DFT results

r2SCAN + T-matrix and Boltzmann transport predicts that N replacing O in alpha-Al2O3 (R-3c, rhombohedral) (charge state 0, 1 unpaired electron, defect density 1e20 cm⁻³, isotropic average) (remark: this method missed its lab check; leaves out scattering by the defect's spin or reorientation) has a lattice thermal conductivity at 300 K (with only the defect's mass change) of 39.5 W/(m K) and a lattice thermal conductivity at 300 K (with only the defect's force-constant change) of 38.4 W/(m K).

PBEsol on HSE06 geometries predicts that C replacing Si neighboring F replacing O in low quartz (SiO2) (charge 0, spin 1/2, about C1 symmetry, nucleus: F with 1 Si at 1.58 Å, part of the defect, 2.85 Å from the atom with the most spin) (remark: in a test radical the isotropic part was over 25% off the all-electron value) has an isotropic ¹⁹F hyperfine coupling a of 34.4 MHz and an axial ¹⁹F hyperfine coupling b (A∥ = a + 2b) of 2.51 MHz.

dielectric-dependent range-separated hybrid r2SCAN predicts that As_Se defect in a free-standing InSe monolayer has a highest stable charge of 1 e and a lowest stable charge of -1 e.

transition-state theory on ωB97M-V//r2SCAN+rVV10 gives the reaction O-H* + Hf(NO3)4 → O-Hf(NO3)3* + HNO3 on beta-Si3N4 (0001) with 6.0 OH and 6.0 NH groups per nm² (in-plane cell area 1.50 nm², pressure of the gas 10 Pa) (remark: not checked against measurements; the slab has a lower form) a Arrhenius activation energy of desorption of the gaseous product (250 °C) of 0.75 eV and a log10 of the rate constant of desorption of the gaseous product in s⁻¹ (250 °C) of 11.9.

transition-state theory on r2SCAN+rVV10 with PBEsol's prefactor predicts that a single Ru adatom on one layer of pseudomorphic Co on Cu(100) (remark: not checked against measurements; the adatom is metastable, as it's lower once it enters or rearranges the surface; the added element's arrangement is assumed) has a rate per path of hopping in the easiest direction (25 °C) of 0.92 s⁻¹, a rate per path of hopping in the easiest direction (100 °C) of 290 s⁻¹, a rate per path of hopping in the easiest direction (250 °C) of 210000 s⁻¹ and a rate per path of hopping in the easiest direction (400 °C) of 8e+06 s⁻¹.

harmonic transition-state theory on rev-vdW-DF2 gives the surface reaction Hf(NH)Cl3_ads → HfCl3_ads + NH_ads at the Hf/N-terminated (100) surface of HfN (remark: this method missed its lab check on barriers; only an estimate, as no saddle converged) a log10 of the forward rate constant in s⁻¹ (200 °C) of -13.6, a log10 of the forward rate constant in s⁻¹ (300 °C) of -9.0 and a log10 of the forward rate constant in s⁻¹ (400 °C) of -5.8.

HSE06 on r2SCAN geometries predicts that a Ga atom (neighbours O at 1.87, 1.92, 1.94, 1.95 and 2.02 Å; nearest metal Zn at 2.99 Å; 2.47 Å from the defect) at interstitial H (charge +1; as a hydroxyl; nearest metals Ga at 2.5 Å, Zn at 2.5 Å, Zn at 2.6 Å, Zn at 2.7 Å and In at 2.8 Å) in a-InGaZnO (In:Ga:Zn = 1:1:4) (remark: such values missed their lab check; a learned potential made the glass; the sign means little, as η is near 1) has a quadrupole coupling C_Q of ⁷¹Ga of 23.7 MHz and a field-gradient asymmetry η of 0.97.

r2SCAN+rVV10 predicts that polar orthorhombic (Pca21) ZrO2 with Y on 6.25% of the cation sites and compensating vacancies on 1.56% of the O sites (clamped to the polar phase's (001) plane at +2% biaxial strain, in its own lowest orientation, one quasi-random Zr30Y2O63 cell) has a mean Bader charge of Y of 2.24 e, a mean Bader charge of Zr of 2.69 e and a mean Bader charge of O of -1.35 e.

PBEsol ΔSCF on r2SCAN+rVV10 geometries gives an O atom (bonded to 2 Si of the surface) of reacted N2O (split into N2 (with no bond to the surface) and O (on Si)) on Si(111) with a full monolayer of H, one bound to each top Si atom (at a coverage of 0.87/nm²) (remark: not checked against measurements; other products may be lower) a core-level O 1s binding-energy shift (relative to O bonded to N in gaseous N2O) of -5.96 eV.

r2SCAN + Landauer transport gives the bcc Mo(110) / about 7 Å of melt-quenched MoO2 / fcc Cu(111) junction (mean of 3 small samples, listed from the bottom up, matched at 11:14 surface cells, strained by up to 1.7%, each crystal's close-packed rows turned from the last one's by 4°) (remark: this method missed its lab check on sharp joins of pure metals; a learned potential made the glass; the film has reacted with the leads) a specific resistance of 7.75 fΩ m².

r²SCAN predicts that clean Al-terminated NiAl(100) surface (CsCl-type structure) (slab supercell with a 131 Å² surface area per side) has a relaxation of the top interlayer spacing (negative if it contracts) of -7.1 %.

r2SCAN-D4/SMD//B3LYP-D4 predicts that Y–O bond cleavage by H3PO4 in the yttrium silicate cluster model Y(OH)2(H2O)-OSi(OH)3 in aqueous solution (pathway with the entering group first bound to the metal, at 1 M etchant with 3 more explicit waters) (remark: this method missed its lab check; rough, as its top isn't a saddle; the metal has fewer neighbors than in many solids, so may react far more easily than its film; the metal may hold too few waters; ωB97M-V's barriers on metals are below measured ones; forms with a further bridge, which can be much lower, were left out) has a Gibbs energy barrier at 25 °C (largest rise from the reactants or any minimum reached first, even off the path) of 44.7 kJ/mol and a log10 of the Eyring rate per bond in s⁻¹ (25 °C, 1 mol/L of etchant) of 5.0.

HSE06 on r2SCAN geometries predicts that an O atom (bonded to 2 Ga and 1 Zn; 3.30 Å from the defect) at an O vacancy (charge 0; the missing O was bonded to 1 In, 2 Ga and 1 Zn; nearest metals Ga at 1.7 Å, Zn at 1.8 Å, In at 2.4 Å, Ga at 2.5 Å and Ga at 3.4 Å) in a-InGaZnO4 at a low density of 5.53 g/cm³ (remark: such values missed their lab check; a learned potential made the glass) has a quadrupole coupling C_Q of ¹⁷O of 5.57 MHz.

PBE0-D3(BJ)//ωB97X-D3(BJ) gives the dissociation of an isolated InH3(C2H4) molecule into InH2(C2H4) and H⁻ upon capture of a free electron (remark: not checked against measurements) a thermochemical threshold energy at 0 K of 2.19 eV.

one-shot HSE06 on r2SCAN+rVV10 orbitals and geometries gives an unsupported 6-cation-layer HfO2 (110) slab cleaved from the tetragonal P42/nmc phase (indices for (a, b, c) = (3.6, 3.6, 5.2) Å, 1 HCl(ads) per 26 Å² on each side) (remark: not checked against measurements; the film left that phase as it relaxed, and what it became depends on the search) an excess energy per surface area (mean of both faces, relative to the crystal and free HCl at 0 K) of -0.005 J/m² and an energy relative to the bulk monoclinic (P21/c) phase and free HCl at 0 K of 154.1 meV per cation.

PBEsol on rescaled r2SCAN geometries predicts that an unsupported (111) film with a thickness of 0.48 nm, made of Nb (Im-3m, cubic) (number of atomic layers: 5, T: 300 K, transport axis: [10-1]) (remark: not checked against measurements) has a ballistic conductance per width (Fermi level shifted by -0.2 eV) of 4.17 G₀/nm, a ballistic conductance per width (Fermi level shifted by -0.1 eV) of 3.98 G₀/nm, a ballistic conductance per width (Fermi level shifted by +0.1 eV) of 4.15 G₀/nm and a ballistic conductance per width (Fermi level shifted by +0.2 eV) of 4.50 G₀/nm.

r²SCAN gives a Ga atom (neighbours O at 1.81, 1.85, 1.88 and 1.89 Å; nearest metal Ga at 3.00 Å; 2.45 Å from the defect) at an O vacancy (charge +2; the missing O was bonded to 2 Ga; nearest metals Ga at 2.4 Å, Ga at 2.7 Å, Ga at 3.0 Å, Ga at 3.3 Å and Ga at 3.5 Å) in amorphous Ga2O3 (remark: such values missed their lab check; a learned potential made the glass) a quadrupole coupling C_Q of ⁷¹Ga of -20.9 MHz and a field-gradient asymmetry η of 0.45.

PBE0-D3(BJ)//ωB97X-D3(BJ) predicts that an intermediate formed when WBr5 undergoes gas-phase ligand exchange with BH3 to yield WHBr4 and BH2Br (doublet, with both the old and the new bonds) (remark: not checked against measurements; strong spin-orbit coupling is left out) has an enthalpy at 298 K relative to the separated reactants of -95.0 kJ/mol.

B2GP-PLYP-D3(BJ)//ωB97X-D3(BJ) predicts that gaseous AgO⁻ (triplet, anion of: silver monoxide) (remark: the singlet is spin-contaminated, so the true gap is probably about twice this) has an electronic energy of the singlet relative to the triplet of 0.10 eV.

ωB97X-D3(BJ) gives gaseous Ru(CO)(N2)⁺ (quartet, cation of: carbonyl(dinitrogen)ruthenium) a zero-point energy of 0.431 eV, a lowest harmonic wavenumber of 78 cm-1 and a highest harmonic wavenumber of 2494 cm-1.

ωB97M(2)//PBE0-D3(BJ) predicts that the gas-phase reaction Hf(NHMe)(NMe2)3 → HfH(NMe2)3 + HN=CH2 (remark: not checked against measurements; the saddle lies below the separated products) has an activation enthalpy at 298 K (one step) of 176.2 kJ/mol.

r2SCAN+rVV10 predicts that In/Nb co-substituted Pca2₁ Hf0.5Zr0.5O2 (In on 12.5% of cation sites, Nb on 12.5% of cation sites) (relaxed lattice parameters and positions (zero stress), one Hf12Zr12In4Nb4O64 SQS, no configurational averaging) has a mean static permittivity (at fixed strain) of 24.5, a static permittivity along the long axis a (at fixed strain) of 21.3, a static permittivity along b (at fixed strain) of 26.4 and a static permittivity along the polar axis c (at fixed strain) of 25.9.

LAK + Boltzmann transport with a constant mean free path gives Pt2YSi (Pnma, orthorhombic) (r²SCAN geometry, cell setting with c < b < a) (remark: the same calculation in r2SCAN missed its lab check) an apparent carrier density from the size of the mean Hall coefficient at 295 K of 1.34 ×10²² cm⁻³ and a Hall mobility at 295 K per nm of mean free path of 1.96 cm²/(V s).

scalar-relativistic PBE0 predicts that an isolated pair of neutral Be and C atoms (lowest electronic state found, relative to the separate atoms) (remark: not checked against measurements) has an interaction energy (0.6 Å apart) of 47.88 eV, an interaction energy (0.7 Å apart) of 31.23 eV, an interaction energy (0.8 Å apart) of 20.33 eV, an interaction energy (0.9 Å apart) of 12.70 eV, an interaction energy (1 Å apart) of 7.563 eV and an interaction energy (1.1 Å apart) of 3.617 eV.